Simulation summary

1. Bi2 O1 Sr4(001) slab [I4mm]: r2SCAN+rVV10 surface formation energy 0.49 J/m2
2. La1 O6 Y3 [Ia$\bar{3}$]: HSE06 calculated band gap 5.51 eV
3. CdIn3AsTe4 [P1]: r2SCAN+rVV10 net spin moment 0.00 Bohr magnetons per atom
4. Hf1 N4 Ti2 [Cmcm]: PBEsol calculated density 7.76 g/cm3, signed distance to the hull of all other phases (positive above) 46 meV atom⁻¹, electronic density of states at the Fermi level N(E$_{F}$) 0.08 per eV per atom
5. NaCdBi [Pnma], (013) surface: r2SCAN+rVV10 work function 3.91 eV
6. Ge1 Pt1 Sc2 [Amm2], neutral platinum vacancy, platinum chemical potential at its upper limit: r2SCAN formation energy 2.73 eV
7. Pd5 Sn1 Y1 [P4/mmm]: r2SCAN bulk modulus K 135 GPa
8. Ba1 O5 Ti2 [C2]: r2SCAN calculated density 5.09 g/cm3, signed distance to the hull of all other phases (positive above) 5 meV atom⁻¹, energy of cohesion 6.59 eV atom⁻¹ [measured: density = 5.2 g/cm³ (monoclinic, single crystal)]
9. beta-NaFeO2-type MgSiN$_{2}$: HSE06 V/N 10.6 Å^3/atom
10. La4Bi3Br [I4/mmm]: r2SCAN+rVV10 (remark: 98% if the elements aren't told apart) Wulff area ratio A$_{hkl}$/A$_{total}$ for the dominant form 68 %
11. Mg5NbRh6 [P-3m1], (01-14) surface: r2SCAN work function 4.34 eV
12. orthorhombic NdFeO$_{3}$: r2SCAN min. optical phonon freq. (Γ point) 89 1/cm
13. B1 Ba1 F1 Mg1 O3 [P$\bar{6}$]: r2SCAN+U ΔSCF, scaled to measurement estimated energy of the first Ce³⁺ 4f–5d absorption band 4.56 eV
14. Mg4 N4 Zr1 [P$\bar{1}$]: r2SCANh net spin moment 0.00 Bohr magnetons per atom
15. Bi1 Nd1 O1 S2(001) slab [P4/nmm]: r2SCAN+rVV10 (remark: 4f levels left out) ionization potential (IP) 5.22 eV
16. bixbyite Y$_{2}$O$_{3}$: the study of doping limits (r2SCAN, against HSE06's band edges) E$_{CBM}$ − E$_{pin}$ for n-type doping 0.02 eV, p-type doping limit relative to the valence band maximum 0.64 eV